DFT results

Compound & Symmetry & Method & Remark & Energy of mixing from In2AlAs2Sb and In2GaAs2Sb in the P-3m1 structure [meV/atom] \\
\hline
AlAs$_4$GaIn$_4$Sb$_2$ & No. 12 & vdW-DF2 & doubtful: it includes the strain energy of another functional's geometry & 0.108 \\